Simulation summary

CsGa7 [R-3m], -1% uniaxial strain along [0001] by LDA → N(E) within ~0.4 eV of EF 0.183 states/eV per atom, E_strain 0.641 meV per atom, applied uniaxial stress (σ > 0 for tension) -0.969 GPa
HfTiTa2Si8 [Pm], under biaxial strain of -3.6% in the (001) plane by PBEsol → N(E) within ~0.4 eV of EF 0.393 states/eV per atom
Co2AsSb [Cm] by LDA → N(E) within ~0.4 eV of EF 0.642 states/eV per atom
Ag3CuIn8 [C222], -1.6% uniaxial strain along [100] by PBE+D3(BJ) → N(E) within ~0.4 eV of EF 0.368 states/eV per atom